LAK on r²SCAN geometries gives a Zn atom (bonded to 5 O; 3.38 Å from the defect) at interstitial H (charge -1; as H on metal; nearest metals Zn at 1.6 Å, Zn at 1.9 Å, Zn at 2.1 Å, Zn at 3.0 Å and Zn at 3.1 Å) in amorphous ternary oxide containing indium and zinc in a mole ratio of 1 to 5 (remark: such values missed their lab check; a learned potential made the glass; usually not the lowest form at this charge) a QCC C_Q for Zn-67 of 9.0 MHz.
rev-vdW-DF2 predicts that CHOH adsorbed on Ir(211) precovered with 1.8 CH2CHCH2 per nm² (1.09 nm² cell) has a minimum adsorbate–surface C–Ir distance of 2.08 Å, an intra-adsorbate C–H bond length of 1.10 Å, an intra-adsorbate C–O bond length of 1.37 Å and an intra-adsorbate O–H bond length of 0.99 Å.